crystal, case, theory, "substrate deformation energy E_def,sub [eV]", E_def(adsorbate) [eV], E_int between the deformed adsorbate and surface [eV], change in nonlocal dispersion energy on adsorption [eV]
EtOH adsorbed on bare anatase TiO2(101), "coverage 0.86 per nm², intact", r2SCAN+rVV10, 0.22, 0.03, -1.48, -0.25